crystal; system; theory; remark; mean Mo-N bond length between added atoms and substrate [Å]; mean Mo-Ti bond length between added atoms and substrate [Å]
thin melt-and-quench TiN overlayer on the (100) surface of bcc Mo; layer with 44 atoms nm⁻², mean of 2 structures, cell cross-section 159 Å²; r²SCAN; "a learned potential made the layer; the bare face reconstructs in this cell"; 2.17; 3.00